Simulation summary

Compound, Symmetry, Case, Method, Density of states within about 0.4 eV of the Fermi energy [states/eV per atom]
Ta5VC3, No. 156, "neutral Ta vacancy (site 1 of 5), supercell of 36 atoms", r²SCAN+SOC, 0.373